At the ωB97X-D3(BJ) level, gaseous Sb(NHMe)3 (name: tris(methylamido)antimony) shows a Hirshfeld charge on Sb of 0.44 e, a least positive Hirshfeld charge on one methylamido ligand of -0.15 e and a most positive Hirshfeld charge on one methylamido ligand of -0.14 e.